GGA-PBEsol predicts that CsAgO2 [Cmcm] has a calculated VBM–CBM gap of 1.20 eV.
HSE06 with spin-orbit coupling predicts that PaPS [P21/c] has a calculated VBM–CBM gap of 0.97 eV.
r²SCAN gives cubic Ca3S4Yb [Pm-3m, #221] a calculated VBM–CBM gap of 0.00 eV.
HSE predicts that trigonal Hf2O6Si [P312, #149] has a calculated VBM–CBM gap of 5.17 eV.
r2SCAN+rVV10 gives TlAlO2 [I-42d] a calculated VBM–CBM gap of 3.01 eV.
HSE gives rhombohedral IPZr [R-3m, #166] a calculated VBM–CBM gap of 1.06 eV.
HSE predicts that rhombohedral Ba4O12SnTi3 [R3m, #160] has a calculated VBM–CBM gap of 4.34 eV.
r2SCAN+rVV10 predicts that hexagonal PRuSc [P-62m, #189] has a calculated VBM–CBM gap of 0.00 eV.